Simulation summary

At the r2SCAN+rVV10 level, Y+Ta co-substituted HfO₂ with the tetragonal P42/nmc structure (cation-site fractions: 3.12% Y, 3.12% Ta) (stress-free, one quasi-random Hf30YTaO64 cell) (remark: the cell is held, and may deform if free) shows an effective polar phonon frequency of 147 cm-1.